Q: What does DFT-r2SCAN give for Li2Rh5Zn2Ga (R-3m)?
A: The formation energy is -0.4 eV/atom.

Task: estimate the DFT-r2SCAN result for BeB2O4 (Cc).
Answer: theoretical least direct gap 8.64 eV

Q: What does DFT-r2SCAN give for quaternary Heusler MnFeCoSi (remark: the crystal is unstable)?
A: The energy given off on taking up F2 is 10.73 eV per molecule.

Q: What does r²SCAN+rVV10 give for KY(CO3)2 (R-3)?
A: The density is 3.01 g/cm³, the energy above competing phases is 26 meV/atom and the cohesive energy is 6.12 eV/atom.

Q: What does PBEsol+DMFT at 600 K give for CaPbMnO4 (Aea2) (double counting: following, kelvin: 600)?
A: The magnetic ions' share of the states at the poorer edge of the gap by DMFT, taken as 0 if there is no gap or a wide band sets it is 8 %.

Q: What does DFT-PBE give for tetragonal Ruddlesden-Popper Sr3Hf2O7?
A: The volume is 15 Å³/atom.

Task: estimate the DFT-PBEsol result for TlNO3 (Pnma).
Answer: formation energy -0.6 eV/atom
As measured, TlNO3 (orthorhombic, Pnma) has a formation enthalpy of -242 kJ/mol, or -0.502 eV/atom (298 K).

Task: estimate the r²SCAN+rVV10 result for Cs2Mg(TeO3)2 (C2).
Answer: volume 24 Å³/atom